Computed values

According to HSE06, CsNa2CeI6 [R3] has a calculated least direct gap of 4.19 eV.
According to r2SCAN, CrTiN [#129] has a formation energy of -1.24 eV per atom.